First-principles data

NaReO4 (sodium rhenate(VII)) (P6222)
functional: PBE
magnetic moment per atom: 0.00 μB per atom

Ba(BF4)2 (barium tetrafluoroborate) (Fm-3m)
functional: r2SCAN
magnetic moment per atom: 0.00 μB per atom

Zr5MnIn3 (P63/mcm)
functional: r2SCAN
magnetic moment per atom: 0.00 μB per atom

Ba(OH)2 (Cc)
functional: r²SCAN+rVV10
magnetic moment per atom: 0.00 μB per atom

Cu2ZnCl4 (I-4)
functional: r²SCAN+rVV10
magnetic moment per atom: 0.00 μB per atom

NaBe4N3 (P4/mmm)
functional: r2SCAN
magnetic moment per atom: 0.00 μB per atom

K3Nb3Si2O13 (P31c)
functional: r²SCAN+rVV10
magnetic moment per atom: 0.00 μB per atom

RbAgTe (P63/mmc)
functional: PBE
magnetic moment per atom: 0.00 μB per atom

Li5SiN3 (C2/m)
functional: PBE
magnetic moment per atom: 0.00 μB per atom

GeSb4Te4 (P-3m1)
functional: r²SCAN+D4
magnetic moment per atom: 0.00 μB per atom

1T-rhodium ditelluride (P-3m1)
functional: r²SCAN+D4
magnetic moment per atom: 0.00 μB per atom

Mo2N (dimolybdenum nitride) (Fd-3m)
functional: r2SCAN
magnetic moment per atom: 0.00 μB per atom

Co4NiPt (P21/m)
functional: r2SCAN
magnetic moment per atom: 1.44 μB per atom

Ca2Be2ZrN4 (R-3m)
functional: r2SCAN
magnetic moment per atom: 0.00 μB per atom

MnPtGa4 (P42/mmc)
functional: r2SCAN
magnetic moment per atom: 0.00 μB per atom

TeO2 (tellurium(IV) oxide) (Fm-3m)
functional: r²SCAN+D4
magnetic moment per atom: 0.00 μB per atom

NaCaN4 (I41/amd)
functional: r²SCAN+rVV10
magnetic moment per atom: 0.00 μB per atom

PmRh4Bi (F-43m)
functional: r2SCAN
remark: 4f moments left out
magnetic moment per atom: 0.00 μB per atom

BiCuSn3Se5 (P3m1)
functional: r2SCAN
magnetic moment per atom: 0.00 μB per atom

Dy2ScS3 (I4/mmm)
functional: PBEsol
remark: 4f moments left out
magnetic moment per atom: 0.00 μB per atom

FrAlHBr3 (P212121)
functional: HSE06+D3
magnetic moment per atom: 0.00 μB per atom

Mg2CoMn3O8 (C2/m)
functional: r2SCAN
magnetic moment per atom: 0.57 μB per atom

Ba2CrS4 (Cmcm)
functional: r2SCAN
magnetic moment per atom: 0.29 μB per atom

Pd3Zn4 (I4/mmm)
functional: r2SCAN
magnetic moment per atom: 0.00 μB per atom

CaCu3As2 (R-3m)
functional: HSE06+D3
magnetic moment per atom: 0.00 μB per atom

Re2OsRh2Al4 (I4/mmm)
functional: r2SCAN
magnetic moment per atom: 0.00 μB per atom

Th3Si2 (P4/mbm)
functional: r2SCAN
magnetic moment per atom: 0.00 μB per atom

ZnSiP2 (zinc silicon diphosphide) (P-4m2)
functional: HSEsol
magnetic moment per atom: 0.00 μB per atom

Gd2PdAu (Fm-3m)
functional: PBE
magnetic moment per atom: 0.00 μB per atom

LiFeTcI6 (C2)
functional: r2SCAN
magnetic moment per atom: 0.00 μB per atom

LuAlF6 (Fm-3m)
functional: PBE0
magnetic moment per atom: 0.00 μB per atom

KNiInF6 (P312)
functional: r²SCAN+U
remark: the magnetic order is undecided
magnetic moment per atom: 0.22 μB per atom